DFT results

formula  symmetry  system  method  remark  result
RhMoNbTa  F-43m  neutral Mo on the Ta site (Mo_Ta), 32-site supercell  rev-vdW-DF2  -  density of electronic states g(E) within roughly 0.4 eV on either side of the Fermi level 0.888 states/eV per atom
InKSbH  R3m  -  HSE  doubtful  hole eff. mass (directional harmonic avg.) 0.216 m0
YC  C2/m  -  GGA-PBEsol  -  volume 18 Å3/atom
Rh2SrP2  P3221  -  TASK  -  theoretical E_LUMO − E_HOMO 0.185 eV